DFT results

compound & case & functional & remark & Eb (positive if bound) vs. H_i at a depth of 5.5 Å in Si, at EF = Ev(Si) [eV] & binding energy Eb vs. H_i located 5.5 Å into the Si (EF at mid-gap of Si, positive = bound) [eV] & H binding energy referenced to an interstitial site 5.5 Å inside the Si (Fermi energy at the CBM of Si, positive if favorable) [eV] \\
\hline
oxygen vacancy with added hydrogen near the interface between Si₄O₅N₂ and (001) silicon & in the silicon, 0.6 Å away from interface 2 & r2SCAN & one site in one model; a nearby site is lower; a lower state of another sort isn't counted; not checked against measurements & 0.79 & 0.87 & 0.93 \\